| crystal | symmetry | system | method | remark | result |
|---|---|---|---|---|---|
| monoclinic HfO2 | P21/c | Ta diffusing interstitially, path: the lowest for long-range travel along one line, charge +2 | r²SCAN | a rival form or path lies close; the supercell may bias an open shell's anisotropy; not checked against measurements | diffusion barrier at -1.5% volume change under isotropic (hydrostatic) strain 2.777 eV; diffusion barrier at +1.5% volume change under isotropic (hydrostatic) strain 2.749 eV; hopping barrier for (001) biaxial strain of -2% 2.979 eV; hopping barrier for (001) biaxial strain of +2% 2.475 eV; hopping barrier at ε = -1% under uniaxial stress σ ∥ [100] 2.737 eV; hopping barrier at ε = +1% under uniaxial stress σ ∥ [100] 2.771 eV |
| body-centered cubic W | - | migration of the In_W–V_W pair, path: the lowest for long-range travel | GGA-PBEsol | this method missed its lab check | diffusion barrier at -1.5% volume change under isotropic (hydrostatic) strain 2.082 eV; diffusion barrier at +1.5% volume change under isotropic (hydrostatic) strain 2.039 eV; activation energy for migration in the most favorable orientation, (110) biaxial strain of -2% 1.974 eV; activation energy for migration in the most favorable orientation, (110) biaxial strain of +2% 1.979 eV; lowest migration barrier over all orientations with uniaxial stress along [100] giving -1% strain 2.047 eV; lowest migration barrier over all orientations with uniaxial stress along [100] giving +1% strain 2.041 eV |
| alpha-Al2O3 | R-3c | Y migration by the vacancy mechanism, path: the lowest for long-range travel, on Al's site, paired with a vacancy of Al, charge -3 | r²SCAN | a rival form or path lies close; not checked against measurements | diffusion barrier at -1.5% volume change under isotropic (hydrostatic) strain 2.593 eV; diffusion barrier at +1.5% volume change under isotropic (hydrostatic) strain 2.339 eV; hopping barrier for (001) biaxial strain of -2% 2.589 eV; lowest migration barrier over all orientations with uniaxial stress along [100] giving -1% strain 2.344 eV; lowest migration barrier over all orientations with uniaxial stress along [100] giving +1% strain 2.185 eV |
| zinc-blende AlAs | F-43m | F migration by the interstitial mechanism, path: the lowest for long-range travel, charge -1 | r²SCAN | not checked against measurements | diffusion barrier at -1.5% volume change under isotropic (hydrostatic) strain 1.407 eV; diffusion barrier at +1.5% volume change under isotropic (hydrostatic) strain 1.380 eV; activation energy for migration in the most favorable orientation, (001) biaxial strain of -2% 1.332 eV; activation energy for migration in the most favorable orientation, (001) biaxial strain of +2% 1.209 eV; lowest migration barrier over all orientations with uniaxial stress along [110] giving -1% strain 1.395 eV; lowest migration barrier over all orientations with uniaxial stress along [110] giving +1% strain 1.294 eV |